Calculated properties

When an O atom (neighbours Ga at 1.87 Å (which has 4 O), Zn at 1.88 Å (4 O), Ga at 2.07 Å (5 O), Zn at 2.20 Å (4 O)) in reduced-density amorphous InGaZnO4 (ρ = 5.53 g cm⁻³) (melt-quench model no. 2, without defects, 1 eV smearing, energy calibration from the experimental ZnO peak position) is calculated with LAK with a full core hole on r2SCAN geometries (remark: such values missed their lab check; a learned potential made the glass), the onset of the O K-edge absorption (where the cross-section reaches 0.25 Mb) is 532.25 eV, the centroid of the O K-edge absorption (over 528 to 548 eV) is 538.67 eV, the peak energy of the O K-edge absorption (1st of 2 peaks) is 536.0 eV and the peak energy of the O K-edge absorption (2nd of 2 peaks) is 541.3 eV.

We ran transition-state theory on optB88-vdW//r2SCAN+rVV10 on tricarbonyl(1,3-cyclohexadiene)ruthenium adsorbed on a full inhibitor layer of bis(dimethylamino)dimethylsilane (bound by SiMe2(NMe2)2 + H* → SiC4H12N* + C2H7N; 0.7 per nm²) on methylated a-SiO2 (SiOCH model) with 2.8 Si-CH3 and 1.4 OH per nm² (1.45 nm² supercell, gas pressure 10 Pa) (remark: not checked against measurements; one patch of a glass that a learned potential made; the slab may have a lower form; with estimated vibrations) and found that its log10 of the equilibrium fractional coverage by the intact molecule, ignoring reactions (250 °C) is -7.0.

We ran r2SCAN+rVV10//rev-vdW-DF2 on the surface reaction BH2OC(CH3)(CHC(CH3)(O))_ads → acac_ads + BH2_ads on Ru(10-11) (acac: acetylacetonate) (remark: not checked against measurements) and found that its reaction energy (each species adsorbed separately) is -0.53 eV.

We ran r2SCAN on r2SCAN+rVV10 geometries on an unsupported (001) nanosheet comprising 6 cationic layers of t-HfO2 (P42/nmc) (both surfaces with 1 × (2 F in place of one O) per 25 Å² cell each, indexed to a 3.6 Å × 3.6 Å × 5.2 Å cell) (remark: not checked against measurements; the film left that phase as it relaxed, and what it became depends on the search) and found that its excess energy per surface area (mean of both faces, relative to the crystal and free HF and H2O at 0 K) is -0.333 J/m², its energy relative to the bulk monoclinic (P21/c) phase and free HF and H2O at 0 K is 59.6 meV per cation, its energy change from the bare film (per O replaced by 2 F, taking up HF and giving off H2O, negative if favorable) is -2.885 eV and its magnitude of the difference between its faces' vacuum levels is 0.00 eV.

We ran r2SCAN + Landauer transport on B at the Σ3 (112)[1-10] symmetric tilt grain boundary (coherent twin) in bcc Mo (interstitial, 1.37 solute atoms per nm²) (remark: this method missed its lab check on pure metals' clean boundaries; may not be converged) and found that its specific resistance added to the clean boundary's is 0.013 fΩ m², its specific resistance is 0.673 fΩ m², its mean electron reflection probability is 44.7 % and its Landauer conductance per area is 0.6638 ×10¹⁵ S/m².

When the band of the bend of SiH bonded to three Si (6 modes per cell) at the reacting site before the step Si-H* + SiMe3(NMe2) → Si-SiMe3* + HNMe2 on Si(110), with one H on each top Si atom (1.3 nm² cell) is calculated with r2SCAN+rVV10, the harmonic wavenumber (intensity-weighted mean) is 624 cm-1 and the harmonic wavenumber with D in place of H is 466 cm-1.

When the (0001) face of β-Si3N4 (6.0 NH2 + 6.0 NH per nm²) after adsorption of 2.7 HF per nm² (A = 1.50 nm² per surface cell) is calculated with r2SCAN+rVV10, the mean Bader charge before the modification (surface N bonded to 1 H of the added atoms) is -1.57 e and the mean Bader charge after the modification (surface N bonded to 1 H of the added atoms) is -1.34 e.

We ran RPBE//r2SCAN+rVV10 on the reaction O(g) → O(surface) on Si0.5Ge0.5(100)-(2×1) precovered with 1 ML H (one per dimer atom), after adsorptive uptake of 19.6 O/nm² (A = 1.23 nm² per surface cell) (remark: r2SCAN+rVV10 missed its lab check on metals; a rebuilt layer, which a real surface needn't reach; one random arrangement of the alloy) and found that its mean reaction energy (from zero up to this coverage) is -6.06 eV.